First-principles data

## orthorhombic HfZrO₂Se₂ [Pmm2]
rSCAN results
effective mass of electrons: 0.28 m₀